Computed values

When B₄N₃Sb (Amm2) is calculated with v2-sregTM, the average DOS within approximately ±0.2 eV of the Fermi level is 0.170 states/eV per atom.
We ran AM05 on V2RhCo (P4/mmm) (on the lattice of V2RhPt) and found that its average DOS within approximately ±0.2 eV of the Fermi level is 1.315 states/eV per atom and its mean Fermi speed is 3.058 10⁵ m/s.
We ran BEEF-vdW on intermetallic Ti₅ZnPb₂ (I4/mmm) (lattice fixed to that of Ti₅ZnGa₂) and found that its average DOS within approximately ±0.2 eV of the Fermi level is 0.956 states/eV per atom.
When NbV4Ir (F-43m) (on the lattice of NbV4Co) is calculated with AM05, the average DOS within approximately ±0.2 eV of the Fermi level is 1.296 states/eV per atom.
When MoPt2-type VNi₂ (+3.6% biaxial strain parallel to (001)) is calculated with vdW-DF3-opt1, the average DOS within approximately ±0.2 eV of the Fermi level is 0.958 states/eV per atom and the mean Fermi speed is 3.239 10⁵ m/s.
When Co₂AlSi₂ (cobalt aluminum silicide) (P-3m1) is calculated with AM05, the average DOS within approximately ±0.2 eV of the Fermi level is 0.293 states/eV per atom.
We ran vdW-DF on intermetallic Au₇Al (I4/mmm) and found that its average DOS within approximately ±0.2 eV of the Fermi level is 0.273 states/eV per atom.
When intermetallic RhPtNiGa (F-43m) (+1.5% biaxial strain parallel to (110)) is calculated with DFT (LDA), the average DOS within approximately ±0.2 eV of the Fermi level is 1.216 states/eV per atom, the mean Fermi speed is 1.865 10⁵ m/s, the degree of spin polarisation around E_F is -50.18 %, the max. atomic spin moment m_s is 0.490 μB, the magneto-crystalline anisotropy energy per atom (positive values indicate an easy axis) is 0.012 meV/atom and the MAE per unit volume (positive for easy-axis anisotropy) is 0.153 MJ/m³.
When intermetallic La₂PtNi₃ (R-3m) (lattice fixed to that of Ca₂PtNi₃) is calculated with DFT-HSE06, the average DOS within approximately ±0.2 eV of the Fermi level is 0.404 states/eV per atom, the Hill shear modulus is 48.18 GPa, the Young's modulus (Voigt–Reuss–Hill average) is 131.5 GPa, the C11 is 234.9 GPa, the C12 is 129.3 GPa and the C13 is 125.0 GPa.
We ran OFR2 on intermetallic ScPtCuSn (F-43m) and found that its average DOS within approximately ±0.2 eV of the Fermi level is 0.359 states/eV per atom and its mean Fermi speed is 5.407 10⁵ m/s.
When TiNbN₂ (titanium niobium nitride) (P4/mmm) is calculated with DFT-HSE06, the average DOS within approximately ±0.2 eV of the Fermi level is 0.322 states/eV per atom and the mean Fermi speed is 11.11 10⁵ m/s.
When intermetallic Zr₅Ru₄Co (P4/mmm) (under an applied pressure of 3 GPa) is calculated with MS0 (remark: doubtful), the average DOS within approximately ±0.2 eV of the Fermi level is 0.389 states/eV per atom.
We ran revTPSS on Mo₂VSi₂ (molybdenum vanadium silicide) (P4/mbm) and found that its average DOS within approximately ±0.2 eV of the Fermi level is 0.812 states/eV per atom.
When FeAl₂B₂ (iron aluminum boride) (P4/mbm) is calculated with DFT-HSE06, the average DOS within approximately ±0.2 eV of the Fermi level is 0.224 states/eV per atom, the degree of spin polarisation around E_F is -36.01 % and the max. atomic spin moment m_s is 1.782 μB.
We ran PBEsol+SOC on WSi (P213) and found that its average DOS within approximately ±0.2 eV of the Fermi level is 0.592 states/eV per atom.
When TiNiGe (titanium nickel germanide) (P-62m) (-0.8% biaxial strain parallel to (10-10)) is calculated with revTPSS, the average DOS within approximately ±0.2 eV of the Fermi level is 0.627 states/eV per atom.